Calculated properties

At the PBEsol level, the band of the wag of H bonded to Ge and Si (mixed with the torsion of GeH2 bonded to Ge; one mode per cell) at the reacting site after the step Ge2H6(g) → Ge2H5* + H* (at neighbouring atoms of two dimers in one row (bare Si and bare Si)) on clean Si(001)-2×1 (2.4 nm² cell) (remark: not checked against measurements; the product may have lower forms) shows an IR intensity per cell from the dynamic dipole normal to the surface of 1.5 km/mol. At the r²SCAN+rVV10 level, Hf(OtBu)4 adsorbed on bare W(110) (intact molecule, surface coverage 0.67 nm^-2) (remark: this method missed its lab check) shows an E_ad (negative values indicate attraction to the surface) of -3.38 eV. According to CCSD(T) with measured sublimation enthalpies and rev-vdW-DF2's formation energy of the solid, the reaction Ti(N(CH3)2)4(g) + 3 SiH3Cl(g) → TiSi2(s) + SiHCl3(g) + 4 CH3NCH2(g) + 6 H2(g) has a ΔH_rxn(298 K) of 3.55 eV. According to ωB97M-V//ωB97X-D3(BJ), the gas-phase dissociation Ru(acac)(cod)⁻ → Ru(acac)⁻ + cod (acac: acetylacetonato, cod: 1,5-cyclooctadiene) (remark: not checked against measurements) has a dissociation energy at 0 K of 4.22 eV. At the rev-vdW-DF2 level, the SiF adlayer on the Si-terminated TiSi(210) surface (b < c < a) (0.97 nm² of surface per periodic cell) (remark: not checked against measurements; at best metastable in rev-vdW-DF2) shows an adlayer energy of formation normalized per adsorbate, 14.4 adsorbates per nm², reference gases HF, SiH₄ and H₂ of -1.12 eV. According to CCSD(T)//ωB97X-D3(BJ), the gas-phase DI process e⁻ + B(CF₃)Cl₂ → 2e⁻ + BCl₂⁺ + CF₃ (remark: not checked against measurements) has a thermodynamic threshold (T = 0 K) of 11.65 eV. According to ωB97M-V//ωB97X-D3(BJ), the gas-phase ligand exchange Al(C2H5)3 + AlH3 → AlH(C2H5)2 + AlH2(C2H5) has a ratio of the Eckart tunneling-corrected to the uncorrected rate constant for the highest TS at 100 °C of 1, a ratio of the Eckart tunneling-corrected to the uncorrected rate constant for the highest TS at 200 °C of 1, a ratio of the Eckart tunneling-corrected to the uncorrected rate constant for the highest TS at 300 °C of 1 and a ratio of the Eckart tunneling-corrected to the uncorrected rate constant for the highest TS at 400 °C of 1. At the r²SCAN level, the Σ35 (513)[11-2] symmetric tilt grain boundary in fcc Rh shows a minimum Rh-Rh distance of 2.50 Å. At the HSE06 + Boltzmann transport with a constant mean free path level, NiPTa (#62) (r2SCAN-optimized geometry with lattice parameters b < a < c) (remark: not checked against measurements) shows a three-axis-averaged transverse orbital Δρ/ρ(0) at Bℓ = 100 T nm (ℓ the mean free path) of 7.8 %, a three-axis-averaged transverse orbital Δρ/ρ(0) at Bℓ = 1000 T nm (ℓ the mean free path) of 210 %, an orbital magnetoresistance with field parallel to current (average of three axes, B times mean free path = 100 T nm) of 4.2 % and an orbital magnetoresistance with field parallel to current (average of three axes, B times mean free path = 1000 T nm) of 45 %. According to HSE06 on r²SCAN+rVV10 geometries, t-phase HfO₂ (P42/nmc) with 9.38% Co (cation-site basis) and 4.69% compensating O vacancies (O-site basis) (fully relaxed, single Hf₂₉Co₃O₆₁ SQS) (remark: not checked against measurements; the tetragonal cell is distorted, and is tetragonal only on average) has a highest occupied level relative to that of the polar Pca2_1 phase, aligned at the anions of 0.20 eV and a conduction band minimum relative to that of the polar Pca21 phase (aligned at the anions) of 0.74 eV. According to a collision-limit estimate on PBE0-D3(BJ), the gas-phase reaction InCl3(NH3) → InCl3 + NH3 (remark: not checked against measurements) has an upper bound on log10(k∞/s⁻¹) at 200 °C of 3.8, an upper bound on log10(k∞/s⁻¹) at 300 °C of 6.1 and an upper bound on log10(k∞/s⁻¹) at 400 °C of 7.7. At the ωB97M-V//ωB97X-D3(BJ) level, the gas-phase dissociation CF3CH2CF3⁺ → CF3CH2 + CF3⁺ (parent molecule: 1,1,1,3,3,3-hexafluoropropane) (remark: not checked against measurements) shows a dissociation energy at 0 K of 0.54 eV. At the rev-vdW-DF2 on r²SCAN+rVV10 geometries level, one Kr atom in borophosphosilicate glass with a 3:2:14 molar ratio of boron to phosphorus to silicon (model composition Si₂₈B₆P₄O₇₅) (bottleneck of one cell, ring = 5 Si + 2 P + 7 O, d(bottleneck center–nearest atom) = 0.89 Å in the unperturbed host, guest–host d_min = 2.79 Å for Kr···O) (remark: not checked against measurements; the glass is a bond-switching model; bonds of the glass change; counted from a lower form of the glass) shows a permeation energy barrier ΔE_perm (top of the easiest pathway through the glass, with the free gas as zero) of 1.19 eV and a diffusion barrier (highest point on the lowest-barrier path through the glass, relative to the lowest-energy site) of 1.35 eV. According to DD-PBE0 on HSE06 geometries, titanium at an interstitial site (Tiᵢ) in β-N₄Si₃ (charge +1, spin 3/2, about S6 symmetry, nucleus: Si with 4 N at 1.72 to 1.76 Å, 3.47 Å from the atom with the most spin, mean of 6 alike) (remark: the isotropic part lacks core polarization) has a ²⁹Si isotropic hyperfine coupling constant of -6.42 MHz and a silicon-29 dipolar hyperfine coupling constant (A∥ − A_iso)/2 of -0.35 MHz. According to r²SCAN, self-trapped holes (a peroxide at charge +2) in amorphous In-Ga-Zn oxide (In:Ga:Zn = 3:2:1) (on atoms within a few Å of an O site at the top of the valence band, originally bonded to Zn at 1.90 Å, In at 2.08 Å, In at 2.10 Å) (remark: a learned potential made the glass; not checked against measurements, and a related check on crystals missed; one site in one model) has a (0/+2) charge transition level below the CBM of 1.20 eV and a (0/+2) charge transition level above the VBM of 0.13 eV. According to a mean-field microkinetic model on optB88-vdW//rev-vdW-DF2 (worse than guessing on published processes), thermal ALD of RuAl on Al-terminated RuAl(100) from RuCp2, then AlCl3, then H2 (doses: 10 Pa for 2 s then 100 Pa for 10 s then 100 Pa for 10 s, with 5 s purges) (remark: this model missed its lab check; the model has no sink for the precursor's carbon, so any that stays limits growth; no growth of RuAl, with solid C favoured; that may be false, as this functional puts deposition too far uphill) has a net growth per cycle (GPC) of Al at 300 °C of 0.00 atoms/nm² and a net growth per cycle (GPC) of Ru at 300 °C of 0.00 atoms/nm². At the rev-vdW-DF2//r²SCAN+rVV10 level, SiMe3(NMe2) adsorbed on α-cristobalite SiO2(101) with 4.9 Si-CH3 per nm² (intact molecule, surface coverage 0.61 nm^-2) (remark: not checked against measurements) shows an E_ad (negative values indicate attraction to the surface) of -0.41 eV. According to LDA, a 4-layer stack of BN in Ab Bc Ca Ab stacking (anions in capital letters, lowest plane first, field D/ε0 applied along the stacking axis, positive bottom to top, atoms not allowed to move, steps give the vacuum over the slab relative to that under it, omitting the drop the field alone would produce) (remark: not checked against measurements) has an electrostatic potential step at D/ε_0 = -2 V/nm of -1217.9 mV, an electrostatic potential step at D/ε_0 = -1 V/nm of -386.1 mV, an electrostatic potential step at D/ε_0 = -0.4 V/nm of 113.0 mV, an electrostatic potential step at D/ε_0 = 0 V/nm of 446.1 mV, an electrostatic potential step at D/ε_0 = 0.4 V/nm of 779.2 mV and an electrostatic potential step at D/ε_0 = 1 V/nm of 1279.2 mV. At the r²SCAN+rVV10 level, one H2O molecule on free-standing pristine monolayer 1H-MoS2 (in its physisorption well) shows a net spin magnetic moment μ_s of 0.00 μB. At the r²SCAN with HSE06 band edges level, tantalum incorporated on the gallium sublattice (Ta_Ga) in CuAu-ordered Ga₀.₅Al₀.₅As (#115) (chemically ordered alloy, growth conditions giving the lowest formation energy, Δμ(Ta) = -0.93 eV, Δμ(Ga) = -0.57 eV with respect to elemental Ta and Ga) (remark: the defect may not keep this charge in a larger cell; not checked against measurements) shows an E_form at the VBM (q = -2) of 7.37 eV. According to B2GP-PLYP-D3(BJ)//ωB97X-D3(BJ), the gas-phase dissociative electron attachment e⁻ + GeHMe2 → GeHMe⁻ + CH3 (remark: not checked against measurements) has a thermodynamic threshold (T = 0 K) of 1.39 eV. According to r²SCAN+rVV10, the reaction In* + 3 F* + 2 SiBr4(g) → In vacancy + InFBr2(g) + 2 SiFBr3(g) at a top In atom (originally bonded to 3 O and 3 F) on F-covered bixbyite In₂O₃(111) with 3.4 F atoms per nm² (simulation cell with a 1.78 nm² cross-section parallel to the surface) (remark: this method missed its lab check on which materials etch) has an overall ΔE per removed atom of 3.83 eV. At the r²SCAN ΔSCF on r²SCAN+rVV10 geometries level, a surface Al atom (bonded to F and 3 N; 1.7 Å below the adsorbate-free surface's top heavy atom; one of 3 alike) beside reacted AlCl3 (split into AlCl2 (on Al and F) and Cl (on Al)) on AlN(0001) with 0.75 F per top-layer Al atom (1.00 nm⁻² coverage) (remark: its lab check passed, but had no case like this; the slab has an unscreened polarization field; other products may be lower) shows a final-state contribution to the Al 2p3/2 core-level shift relative to the substrate peak of 0.42 eV. According to DD-r²SCAN, cobalt incorporated on the hafnium sublattice (Co_Hf) in monoclinic HfO₂ (M_tot = 5 μ_B at q = 0, M_tot = 4 μ_B at q = -1) (remark: the same atoms are lower as another defect; the host also self-traps holes; such values missed their lab check) has a vertical photoionisation energy for hole release from charge state 0 of 2.72 eV. According to r²SCAN+rVV10, Ir_3 on clean α-MoO₃(010) (unreacted with the surface) (remark: this method missed its lab check) has an energy of the heaped or upright form less the flat-lying form of 0.88 eV. According to r²SCAN, Co at the coincidence interface of Mo(110) with O-terminated α-quartz SiO2(0001) (one solute atom per 1.19 nm², matched at 17:6 surface cells, rotated by 4.7°, SiO2 strained by -0.9% and -4.3%) (remark: this method missed its lab check; an idealized interface, with no sites tried inside the SiO2; the partner has distorted; the conductor would break within itself first; the fracture surfaces are metastable; the bare oxygen-rich face may have a lower form) has a Rice-Wang change in cleavage work per impurity atom (negative when embrittling), impurity left on the Mo side of the cleaved interface of -1.10 eV and a change in ideal work of separation per area, solute remaining on the Mo surface of -0.15 J m-2. According to RPBE//rev-vdW-DF2, adsorbed SiI₃ on Sc–Si-terminated ScSi(010) (lattice constants ordered c < a < b) (remark: the same calculation in rev-vdW-DF2 missed its lab check; the program warned about an electronic state; some starts fell apart, so it may be short-lived) has a formation energy referenced to gas-phase HI, SiH₄ and H₂ of -3.76 eV. At the r²SCAN-D4//ωB97X-D3(BJ) level, MoH(CO)₂ → MoH(CO) + CO (gas phase) (remark: not checked against measurements) shows a bond cleavage energy at 0 K of 2.10 eV. According to r²SCAN, an In atom (bonded to 5 O; to 6 O without the defect; 2.48 Å from the defect) at an O vacancy (charge 0; the missing O was bonded to 2 In, 1 Ga and 1 Zn; nearest metals Ga at 1.5 Å, Zn at 1.8 Å, In at 2.0 Å, In at 2.5 Å and Zn at 3.3 Å) in melt-quenched amorphous InGaZnO₄ (quench rate 3 K/ps) (remark: such values missed their lab check, which had only other elements; a learned potential made the glass) has a ¹¹⁵In quadrupolar coupling constant C_Q of -192 MHz and an EFG asymmetry parameter η of 0.34. According to ωB97M-V//ωB97X-D3(BJ), the gas-phase dissociation AlMe2(O2CH) → AlMe2 + O2CH (remark: not checked against measurements) has a bond cleavage energy at 0 K of 6.15 eV. At the CCSD(T)//ωB97X-D3(BJ) level, the gas-phase dissociation Nb(NtBu) → Nb + NtBu (remark: not checked against measurements; some of this molecule's thresholds have a large triples correction) shows a bond cleavage energy at 0 K of 5.54 eV. At the transition-state theory on r²SCAN+rVV10 with PBEsol's prefactor level, a single Ir adatom at an A-type step on Ir(111) with Co in every other edge site (remark: this method missed its lab check on barriers; the adatom is metastable, as it's lower once it enters or rearranges the surface; the added element's arrangement is assumed) shows a rate constant k(25 °C) per path for terrace hops of 4.2e+06 s⁻¹, a rate constant k(100 °C) per path for terrace hops of 6.2e+07 s⁻¹, a rate constant k(250 °C) per path for terrace hops of 1.3e+09 s⁻¹ and a rate constant k(400 °C) per path for terrace hops of 7.2e+09 s⁻¹.